formula & space group & method & calculated band gap [eV] \\
\hline
Sr₄Sb₂S & Cmce & HSE06 & 1.62 \\